We ran SCAN+rVV10 on monoclinic Pd₂PtTeS₅ (Cm) and found that its electronic DOS in a window of about ±0.4 eV centered on the Fermi energy is 0.234 states/eV per atom and its ΔE_mix vs. Cm Pt₃TeS₅ and Cm Pd₃TeS₅ is -12.99 meV/atom.

When tetragonal MgAg₂TiSe₄ (I4̄) is calculated with PBEsol, the one-third of the trace of the high-frequency dielectric tensor is 8.848 and the long-wavelength refractive index n∞ averaged over polarisation directions is 2.975.

We ran HSE06 on monoclinic Lu₂Zr₂O₇ (C2/m) and found that its calculated smallest valence-to-conduction band gap at the same k-point is 5.938 eV.

We ran PBEsol+DMFT on rhombohedral Rh₃In₂S₂ (R3̄m) and found that its long-time d-shell moment in the paramagnet (maximum over sites) is 0.061 μB, its max. d-shell μ_inst is 1.191 μB and its mass enhancement m*/m is 1.091.

We ran r2SCAN on cubic HfAuZn₂ (F4̄3m) and found that its electronic DOS in a window of about ±0.2 eV centered on the Fermi energy is 0.321 states/eV per atom and its average Fermi velocity is 7.271 10⁵ m/s.

We ran r2SCAN on rhombohedral HgCd₃STe₃ (R3m) and found that its average volume per atom is 33 A^3/atom.

We ran LAK on dhcp palladium and found that its calculated band gap is 0.0 eV. As measured, Pd (Fm-3m) has a band gap of 0 eV (a metal, no gap).

We ran r2SCAN on tetragonal SrPb₃O₄ (I4mm) and found that its enthalpy of formation is -1.6 eV per atom.

We ran PBEsol on tetragonal SrCa₂Zn (P4mm) and found that its bulk modulus is 22 GPa.

When orthorhombic TaMo₃ (Cmcm) is calculated with PBEsol, the average volume per atom is 16 A^3/atom.

When monoclinic Rb₂OsO₂F₄ (C2/m) (under +1.5% shear between [010] and [100]) is calculated with PBEsol (remark: doubtful), the one-third of the trace of the high-frequency dielectric tensor is 2.675 and the long-wavelength refractive index n∞ averaged over polarisation directions is 1.635.

When W2S (P4/nmm) (on the lattice of Nb2S) is calculated with M06-SX, the calculated band gap is 0.0 eV.

When Si2Se (P21/m) is calculated with rVV10, the calculated band gap is 0.0 eV.

When PdCu7 (Fm-3m) is calculated with GFN1-xTB (tight binding), the longitudinal acoustic velocity (polycrystalline average) is 3.717 km s⁻¹, the shear sound speed (polycrystalline) is 1.661 km s⁻¹ and the θD^el is 231.9 K.

When orthorhombic MoAlSi (Fdd2) is calculated with PBEsol, the electronic DOS in a window of about ±0.2 eV centered on the Fermi energy is 0.605 states/eV per atom, the G_VRH is 111.5 GPa, the polycrystalline Young's modulus (Hill) is 279.6 GPa, the unscreened plasma energy averaged over polarisation directions is 3.333 eV, the mean ρ0 × λ over crystal directions is 15.09 10⁻¹⁶ Ω m² and the Hill-averaged Poisson ratio is 0.254.

When tetragonal Zr₂Sn (I4/mmm) is calculated with LDA, the enthalpy of formation is -0.5 eV per atom.